When vanadium at the In position in rhombohedral GaInZnO₄ in R3m, rhombohedral (orientationally averaged, ordered configuration, 1×10²⁰ cm⁻³ defects in the +2 charge state, without scattering by free carriers) is calculated with r²SCAN + T-matrix and Boltzmann transport (remark: this method missed its lab check on dopants that give free carriers; the defect's scattering is probably a little low; the change in the bonds probably reaches beyond the atoms calculated; the real, disordered material conducts heat much less well; probably a little high, from the phonon mesh), the reduction of the lattice thermal conductivity at 300 K is 24 % and the added thermal resistivity at 300 K is 13 m K/kW.
We ran LAK ΔSCF on r²SCAN geometries on an N atom (bonded to 3 Ti at 2.10 to 2.15 Å and 2 Zr at 2.15 to 2.19 Å; 3.6 Å from the defect's centre; 1.3 Å outside the electrode's outer plane that the polarization points towards) at Al on Ti's site (in the electrode's outer plane that the polarization points towards) in a stack of Hf₀.₅Zr₀.₅O₂ (orthorhombic) between TiN(111) contacts (remark: atoms' shifts narrowly missed their lab check; one small model of the interface; includes a wider rearrangement of the stack; atoms move off their sites; the stack's own moments are left out) and found that its core-level N 1s binding-energy shift (relative to the same atom without the defect) is -0.38 eV.
When Cl at an interstitial site in cubic ScAl₃ in Pm3̄m, cubic (preferred site, Cl with 4 Al and 2 Sc as neighbors, host Al displaced from regular lattice positions, HCl as Cl source and H₂ as by-product) is calculated with r2SCAN (remark: not checked against measurements), the solution energy (without zero-point energy) is 4.32 eV and the solution energy (with zero-point energy) is 4.31 eV.
When the gas-phase reaction ZrCl3(NEtMe) → ZrCl3 + NEtMe is calculated with CCSD(T)//PBE0-D3(BJ) (remark: not checked against measurements), the bond dissociation enthalpy at 298 K is 385.5 kJ/mol.
We ran PBEsol ΔSCF on r²SCAN+rVV10 geometries on an O atom (in Cl2MoO; bonded to Mo, and to Al of the surface) of the adsorbed product of the step MoO2Cl2 → MoOCl2* + O* on bare Al(111) slab (θ = 0.91 nm⁻²) (remark: not checked against measurements; the product may have lower forms) and found that its core-level O 1s binding-energy shift (relative to O bonded to Mo in gaseous MoO2Cl2, after adding the adsorbate-free surface's work function) is -3.85 eV.
We ran detailed balance with unit sticking on RPBE//rev-vdW-DF2 on HCN adsorbed on Al-terminated θ-CuAl2(001) (remark: the same calculation in rev-vdW-DF2 missed its lab check on binding energies; the surface itself rearranges) and found that its log10 of the desorption rate constant in s⁻¹ (200 °C) is 5.8, its log10 of the desorption rate constant in s⁻¹ (300 °C) is 7.8 and its log10 of the desorption rate constant in s⁻¹ (400 °C) is 9.2.
We ran HISS on an O vacancy binding two H atoms in amorphous In-Ga-Zn-O (In:Ga:Zn = 3:1:1) (remark: a learned potential made the glass; not checked against measurements) and found that its standard deviation over sites of the lowest single-hop barrier (charge 0, H moves among the metals) is 0.28 eV and its standard deviation over sites of the lowest single-hop barrier (charge 0, from two H on metals to one H on metal and a hydroxyl) is 0.45 eV.
We ran B2GP-PLYP-D3(BJ)//ωB97X-D3(BJ) on the gas-phase dissociative electron attachment e⁻ + SeMe → Se + CH3⁻ (remark: not checked against measurements) and found that its thermochemical threshold energy at 0 K is 2.65 eV.
When a Ga atom (bonded to 4 O; 3.85 Å from the defect) at interstitial H (charge +1; as a hydroxyl; nearest metals Ga at 2.4 Å, Zn at 2.4 Å, Zn at 2.4 Å, Zn at 2.7 Å and Zn at 2.9 Å) in amorphous Ga-Zn-O with Ga:Zn = 1:2 is calculated with r2SCAN (remark: such values missed their lab check; a learned potential made the glass; includes a lasting rearrangement of the glass), the quadrupole coupling C_Q of ⁷¹Ga is -7.5 MHz and the field-gradient asymmetry η is 0.75.
When Br⁺ elimination from IrOBr₂⁺ in vacuum to yield IrOBr is calculated with ωB97M-V//ωB97X-D3(BJ) (remark: not checked against measurements; includes a large, rough spin-orbit shift), the dissociation energy at 0 K is 4.72 eV.
When hexagonal Sn₂Mo in P6₂22, hexagonal (geometry optimized at the r²SCAN level) is calculated with r²SCAN + Boltzmann transport with a constant relaxation time (remark: this method missed its lab check on Hall coefficients for a constant mean free path; so anisotropic that a polycrystal's value can lie far from the mean), the ordinary weak-field Hall coefficient at 295 K (negative if electron-like) (field along a) is 15.5 ×10⁻¹⁰ m³/C, the ordinary weak-field Hall coefficient at 295 K (negative if electron-like) (field along c) is -8.31 ×10⁻¹⁰ m³/C and the ordinary weak-field Hall coefficient at 295 K (negative if electron-like) (averaged over directions) is 7.53 ×10⁻¹⁰ m³/C.
We ran HSE06 on r²SCAN geometries on an O atom (neighbours Ga at 1.89 Å (which has 4 O), Zn at 1.99 Å (4 O), Zn at 2.02 Å (4 O), In at 2.34 Å (5 O); 2.91 Å from the defect) at an O vacancy (charge +1; the missing O was bonded to 1 In, 1 Ga and 1 Zn; nearest metals In at 1.9 Å, Zn at 2.2 Å, Ga at 2.8 Å, Zn at 3.1 Å and Zn at 3.3 Å) in amorphous InGaZnO_x (In/Ga/Zn molar ratio 1/1/4) (remark: not checked against measurements; a learned potential made the glass; it may ionize in a larger cell; this form is never the stable one in HSE06) and found that its isotropic ¹⁷O hyperfine coupling is -120 MHz, its principal ¹⁷O hyperfine value (smallest in size) is -112 MHz, its principal ¹⁷O hyperfine value (middle in size) is -113 MHz and its principal ¹⁷O hyperfine value (largest in size) is -135 MHz.
We ran transition-state theory on rev-vdW-DF2//r²SCAN+rVV10 on bis(ethylcyclopentadienyl)ruthenium adsorbed on a full inhibitor layer of butylphosphonic acid (bound by BuPO3H2 → PC4H10O3* + ½ H2; 5.7 per nm²) on Ru(0001) (clean surface) (surface cell area 1.57 nm², p = 10 Pa) (remark: not checked against measurements; the reference layer relaxed to a lower form; with estimated vibrations) and found that its log10 of the equilibrium fractional coverage by the intact molecule, ignoring reactions (250 °C) is -8.4.
When the formation of [GeF₄(OH)]⁻ and HF from [GeF₅]⁻ and H₂O in aqueous solution (un-ionized molecules at 1 M in pure water, without explicit solvation) is calculated with r²SCAN-D4/SMD//B3LYP-D4 (remark: checked against only a few measurements; the continuum hydrates HF too weakly), the Gibbs energy of reaction at 25 °C is 25.1 kJ/mol.
When an O atom (neighbours In at 2.09 Å (which has 5 O), In at 2.18 Å (6 O), In at 2.21 Å (5 O), Zn at 2.25 Å (4 O)) in amorphous In-Ga-Zn oxide (In:Ga:Zn = 5:1:6) (defect-free, quenched sample 3, rearranged to a lower form, 1 eV broadening, energy scale calibrated to ZnO's measured peak) is calculated with r²SCAN with a full core hole (remark: not checked against measurements; a learned potential made the glass), the peak cross-section of the O K-edge absorption (1st of 2 peaks) is 1.16 Mb and the peak cross-section of the O K-edge absorption (2nd of 2 peaks) is 0.66 Mb.
We ran scalar-relativistic r²SCAN on an isolated pair of neutral Cd and Xe atoms (lowest electronic state found, classical scattering by the repulsive part of the potential, by centre-of-mass energy) (remark: not checked against measurements) and found that its momentum-transfer cross section (at 100 eV) is 5.69 Å², its momentum-transfer cross section (at 300 eV) is 3.65 Å², its momentum-transfer cross section (at 1000 eV) is 2.08 Å² and its momentum-transfer cross section (at 3000 eV) is 1.12 Å².
When the band of the rock of NH2 bonded to two Si (one mode per cell) at the reacting site before the step N-MoCl4* + NH3 → N-MoCl3(NH2)* + HCl (earlier: MoCl5 binds at N-H and loses Cl as HCl; one surface proton had also moved) on (0001) face of beta-Si₃N₄ carrying 6.0 NH₂ sites and 6.0 NH sites per nm² (lateral cell size 1.5 nm²) is calculated with rev-vdW-DF2 (remark: such values missed their lab check in r2SCAN+rVV10; less sure, as it couples to atoms that were held), the harmonic wavenumber is 741 cm-1.
When a surface Si atom (bonded to 3 Co and Si, and to O of the adsorbate; 1.3 Å below the adsorbate-free surface's top heavy atom) beside adsorbed atomic O on clean CoSi₂(111) surface with Si–Co–Si trilayer termination (θ = 0.91 nm⁻²) is calculated with RPBE ΔSCF on r²SCAN+rVV10 geometries (remark: its lab check passed, but had no case like this; a bond of the surface opens), the core-level Si 2p3/2 binding energy (from the Fermi level, calibrated to one measured line) is 99.99 eV and the core-level Si 2p3/2 binding-energy shift (relative to the substrate's own line) is 0.49 eV.
When the reaction cyclo[CH(SiH)CHCHCHCH]* → (Cp)* + SiH* on Si-terminated IrSi(011) (axes b < a < c) is calculated with optB88-vdW//rev-vdW-DF2 (remark: not checked against measurements), the reaction energy (each species adsorbed separately) is 0.35 eV.
When the elementary step BN(C(CH₃)(NCH₃))(CH₃)* → B* + Me-amd* over Ir(111) (Me-amd: N,N'-dimethylacetamidinate) is calculated with optB88-vdW//rev-vdW-DF2 (remark: not checked against measurements), the reaction energy (each species adsorbed separately) is 0.88 eV.
We ran ωB97M-V/SMD//B3LYP-D4 with 12 explicit outer waters on the aqueous-phase H⁺ dissociation step from C₆H₇O₇⁻ to C₆H₆O₇²⁻ (ligand, in any protonation state: citrate) (remark: the method's mean absolute error on like measurements is 1.1 log units) and found that its pKa at 25 °C is 6.1 and its standard Gibbs energy of reaction at 25 °C is 35.1 kJ/mol.
When Na at an interstitial site in α-As₂Se₃ is calculated with r²SCAN+rVV10, the Bader charge of the Na atom (defect charge +1) is 0.84 e.
When the reaction Hf(MeCp)2Me(OMe) → Hf(MeCp)2(OMe)* + Me* (Hf(MeCp)2Me(OMe) = methoxo(methyl)bis(methylcyclopentadienyl)hafnium) at a full inhibitor layer of (dimethylamino)trimethylsilane (bound by SiMe3(NMe2) → SiC5H14N* + ½ H2; 2.0 per nm²), less one molecule per cell, on W(110) (clean surface) (lateral cell area: 1.48 nm²) is calculated with r²SCAN+rVV10 (remark: not checked against measurements; from a constrained structure, not a true saddle), the transition-state energy (relative to the separated reactants) is -1.86 eV, the activation barrier (from the adsorbed state) is 0.12 eV and the shift of the transition-state energy by the inhibitor (inhibited less uninhibited surface, each at its best site) is 1.22 eV.
We ran r²SCAN+rVV10//rev-vdW-DF2 on the conversion of adsorbed MoO(NH₃)Cl₃ to adsorbed MoO(HCl)(NH₂)Cl₂ on Mo/N-terminated β-Mo₂N(001) (remark: the same calculation in rev-vdW-DF2 missed its lab check) and found that its activation barrier from the adsorbed reactant is 1.44 eV.
We ran PBEsol (partly with r²SCAN force constants) + T-matrix and Boltzmann transport on As at an interstitial site in zinc-blende BP (q = -1, no scattering by free electrons or holes) (remark: the same calculation in r2SCAN missed its lab check on dopants that give free carriers; rough, as it's largely extrapolated to long waves; from a small supercell, whose images affect the defect strongly) and found that its lattice thermal conductivity at 300 K (1e21 defects/cm³) is 41.6 W/(m K).
We ran HSE06 on oxygen vacancy in TiN(001)/monoclinic ZrO₂(010)/TiN(001) capacitor stack with 5.5 nm⁻² of additional oxygen (N = 9.2×10¹³ cm⁻², m-ZrO₂ site coordinated to 4 Zr, 7.1 Å from the electrode's outermost plane at interface 1) (remark: one site in one model) and found that its charge state at the electrode's Fermi level is 2 e, its number of Bader electrons that the electrode gains from the defect is 0.90 and its shortest distance across the vacancy, Zr-Zr is 3.73 Å.
When CHF3 adsorbed on bare anatase TiO2(101) (coverage 0.86 per nm², intact) is calculated with r²SCAN+rVV10 (remark: not checked against measurements), the adsorption energy (negative if bound) is -0.52 eV.
When rhombohedral NbLiO₃ in R3c, rhombohedral (LiNbO₃ prototype, [101̄1] tensile loading, all other stresses zero) is calculated with r2SCAN (remark: not checked against measurements; the structure may change to another form before the highest stress; in r2SCAN an instability sets in before the peak), the engineering tensile strain at the peak stress is 20 %.
We ran r²SCAN+rVV10 on a free-standing (111) film of 5 cation layers cut from polar orthorhombic (Pca21) ZrO2 (polar axis c, with 1 × (F⁻ added on the positive face and O replaced by F on the negative face) per 46 Å² cell) (remark: not checked against measurements) and found that its surface stress along the cell's 7.17 Å edge (positive if tensile) is 4.32 N/m, its surface stress perpendicular to the cell's 7.17 Å edge (positive if tensile) is 2.98 N/m and its magnitude of the shear surface stress along the cell's 7.17 Å edge is 0.17 N/m.
When Zr at the Ga position in GaN (defects of charge +1 at 1 × 10²⁰ cm⁻³, no scattering by free electrons or holes) is calculated with PBEsol (partly with r²SCAN force constants) + T-matrix and Boltzmann transport (remark: the same calculation in r2SCAN missed its lab check on dopants that give free carriers; the defect's scattering is probably a little low; from a small supercell, whose images affect the defect strongly), the lattice thermal conductivity at 300 K (perpendicular to c) is 150 W/(m K) and the lattice thermal conductivity at 300 K (along c) is 135 W/(m K).
When P on Si's site in TaSi2 in P6222 is calculated with LAK + defect scattering theory (remark: not checked against measurements), the residual resistivity in the dilute limit (averaged over directions) is 4.44 μΩ cm per at.%.
We ran PBE0-D3(BJ)/SMD//B3LYP-D4 with no outer waters on the aqueous equilibrium [TaO(OH)4(H2O)]⁻ + C3H4O4 ⇌ [TaO(C3H2O4)(OH)2(H2O)]⁻ + 2 H2O (ligand, in any protonation state: malonate) (remark: not checked against measurements, and ωB97M-V/SMD's mean absolute error on binding constants is 8.1 log units) and found that its log10 of the equilibrium constant at 25 °C is 13.1.